Computed values

Calculations on an O atom (bonded to 1 In and 2 Ga; 2.33 Å from the defect) at an O vacancy holding one H (charge -1; as H on metal; the missing O was bonded to 3 In and 1 Ga; nearest metals In at 1.8 Å, In at 2.4 Å, Ga at 2.6 Å, In at 3.5 Å and In at 3.6 Å) in amorphous phase of In-Ga-Zn-O with 2:1:1 cation stoichiometry with LAK on r2SCAN geometries (remark: such values missed their lab check; a learned potential made the glass; it may ionize in a larger cell; metals trap two of the electrons, and in HSE06 such forms are almost never as stable as charge +1; includes a lasting rearrangement of the glass) yield a ¹⁷O C_Q of 3.05 MHz.
With DD-PBE0 + transition-state theory with r2SCAN prefactors, we obtain for V_O in amorphous In-Ga-Zn-O (In:Ga:Zn = 1:1:2 at. ratio) (averaged over sites) (remark: a learned potential made the glass; not checked against measurements) a log10 of the vacancy hop rate (s⁻¹), lowest-barrier hop, charge state +2, 100 °C of 3.6, a log10 of the vacancy hop rate (s⁻¹), lowest-barrier hop, charge state +2, 250 °C of 6.4 and a log10 of the vacancy hop rate (s⁻¹), lowest-barrier hop, charge state +2, 400 °C of 7.9.
Calculations on trimethoxy(phenyl)silane adsorbed on clean TiN(100) (surface cell area 1.16 nm²) with RPBE//r2SCAN+rVV10 (remark: not checked against measurements; crowded by its periodic images) yield an energy of molecular adsorption, with negative values meaning bound of 0.84 eV.
With r2SCAN+rVV10, we obtain for bis(ethylcyclopentadienyl)ruthenium adsorbed on a full inhibitor layer of hexamethyldisilazane (bound by SiMe3(NHSiMe3) → Si2C6H18N* + ½ H2; 1.9 per nm²) on bare Ru(0001) (1.57 nm² cell) a shortest H(molecule)–H(inhibitor) distance of 2.18 angstrom, a z(Ru, precursor) − z(top heavy atom, undisturbed layer) of 1.5 angstrom and a net molecular charge in the adsorbed state (Bader partitioning) of 0.00 e.
With HSE06 ΔSCF on r2SCAN geometries, we obtain for a Ga atom (with a share of the trapped electrons; neighbours O at 1.88, 1.96 and 2.02 Å; nearest metal Ga at 2.51 Å; 1.89 Å from the defect) at an O vacancy (charge 0; the missing O was bonded to 3 Ga; nearest metals Ga at 1.2 Å, Ga at 1.9 Å, Ga at 2.5 Å, Ga at 3.3 Å and Ga at 3.4 Å) in Ga<sub>2</sub>O<sub>3</sub> with an amorphous structure (remark: not checked against measurements; a learned potential made the glass; includes a lasting rearrangement of the glass) a Ga 2p core-level binding energy shift relative to the Ga average in the defect-free film of 0.13 eV.
Calculations on an O atom (bonded to 1 Ga and 3 Zn; 3.37 Å from the defect) at an O vacancy (charge 0; the missing O was bonded to 1 In, 1 Ga and 2 Zn; nearest metals Ga at 1.7 Å, Zn at 1.7 Å, In at 2.6 Å, Zn at 2.8 Å and Ga at 3.7 Å) in InGaZnO<sub>4</sub> quenched into the amorphous state at 3 K ps⁻¹ with r2SCAN meta-GGA (remark: not checked against measurements; a learned potential made the glass; with the core hole its sign may differ) yield an initial-state contribution to the O 1s binding energy shift from the average over O atoms in the defect-free film of 0.09 eV and an O 1s BE shift (initial state only, same atom, defective minus pristine) of 0.08 eV.
Calculations on the gas-phase reaction TeH(vinyl) → Te + C2H4 with ωB97M-V//PBE0-D3(BJ) (remark: not checked against measurements; spin-orbit coupling is treated only roughly) yield a reaction enthalpy at 298 K of 63.4 kJ mol⁻¹, a reaction free energy at 298 K and 1 bar of 35 kJ mol⁻¹, a reaction free energy at 500 K and 1 bar of 16 kJ mol⁻¹ and a reaction free energy at 700 K and 1 bar of -3 kJ mol⁻¹.
With DFT (PBEsol), we obtain for a brookite TiO<sub>2</sub> supercell of 16 formula units with 2 Ti replaced by B and 1 O removed (energetically preferred among sampled configurations, mechanically free) (remark: the same calculation in r2SCAN+rVV10 missed its lab check; these methods wrongly put other TiO2 phases below rutile; the brookite cell's phonons weren't tested) a relative phase energy E − E(rutile) of -21.3 meV per formula unit.
With r2SCAN with half a core hole, we obtain for an O atom (of a hydroxyl; neighbours In at 2.23 Å (which has 5 O), In at 2.26 Å (6 O), In at 2.31 Å (5 O); H at 0.995 Å; 1.0 Å from the defect) at interstitial H (charge +1; as a hydroxyl; nearest metals In at 2.6 Å, In at 2.6 Å, In at 2.7 Å, Ga at 2.8 Å and In at 3.0 Å) in amorphous phase of In-Ga-Zn-O with 4:2:3 cation stoichiometry (remark: such values missed their lab check; a learned potential made the glass) an O K-edge absorption onset shift relative to the same atom without the defect of 2.01 eV and a shift in the center of gravity of the O K-edge absorption relative to the same atom without the defect of 1.38 eV.
With CCSD(T)//ωB97X-D3(BJ), we obtain for the Cl-loss channel forming Zn(GeH<sub>3</sub>)⁻ in DEA to gaseous Zn(GeH<sub>3</sub>)Cl (remark: not checked against measurements) a thermochemical reaction threshold ΔE(0 K) of 3.08 eV.
Calculations on a Si atom (bonded to 2 Si at 2.33 to 2.34 Å and 1 Ge at 2.35 Å; 0.0 Å from the defect's centre; 0.6 Å into the Si0.75Ge0.25 from the interface) at a Si dangling bond (backed by two Si and one Ge) (charge -1; 0.6 Å into the Si0.75Ge0.25 from the interface) in a stack of SiO<sub>2</sub>/strained-Si<sub>0.75</sub>Ge<sub>0.25</sub>(110) (in-plane lattice constant of Si) with HSE06 ΔSCF (remark: atoms' shifts narrowly missed their lab check; one small model of the interface; the frozen core made Si's shifts 12% too large in test molecules) yield a shift in the silicon 2p core-electron binding energy from its mean inside the pristine Si<sub>0.75</sub>Ge<sub>0.25</sub> of -1.78 eV.
Calculations on Al(N(CH3)2)2Cp adsorbed on Al-terminated Al3Ti(110) with detailed balance with unit sticking on r2SCAN+rVV10//rev-vdW-DF2 (remark: the same calculation in rev-vdW-DF2 missed its lab check on binding energies) yield a log10 of the rate constant for desorption in s⁻¹ at 200 °C of -8.4, a log10 of the rate constant for desorption in s⁻¹ at 300 °C of -3.3 and a log10 of the rate constant for desorption in s⁻¹ at 400 °C of 0.3.
With DD-PBE0 on HSE06 geometries, we obtain for Pt<sub>Si</sub> in beta-Si<sub>3</sub>N<sub>4</sub> (P6<sub>3</sub>/m, hexagonal) (charge +1, spin 1/2, about Cs symmetry, nucleus: N with 2 Si at 1.76 Å and 1 Pt at 2.00 Å, 2.0 Å from the atom with the most spin) an isotropic hyperfine parameter A<sub>iso</sub> of ¹⁴N of 2.57 MHz, a ¹⁴N anisotropic hyperfine constant b (A∥ = a + 2b) of 5.64 MHz, a ¹⁴N quadrupole coupling constant e²qQ/h of 4.09 MHz and a Voronoi spin population of the atom of 0.094 electrons.
Calculations on intact adsorbed C2H4 on bare Mo(110) slab (0.89 nm⁻² coverage) with r2SCAN on r2SCAN+rVV10 geometries (remark: at best metastable, as a reacted form is lower) yield a WF after adsorption of 4.25 eV.
With r2SCAN+rVV10, we obtain for the reaction O-H* + Hf(MeCp)2Me(OMe) → O-Hf(MeCp)Me(OMe)* + MeCpH (first ligand exchange) on monoclinic HfO<sub>2</sub>(-111) ALD starting surface with 2.3 terminal hydroxyls and 2.3 bridging hydroxyls (OH) per nm² (1.31 nm² supercell) a change in the pre-reaction adsorption energy on including ZPE of -0.05 eV and a ZPE contribution to the overall reaction energy, with reactants and products both at infinite separation of -0.05 eV.
With r2SCAN+rVV10, we obtain for a free-standing SnO<sub>2</sub>(110) thin film (rutile, P42/mnm, 4 cation layers) (clean surface) (remark: not checked against measurements; the k-mesh can miss a band edge) a depth of the bulk conduction band minimum below the mean vacuum level of the two faces of 6.54 eV.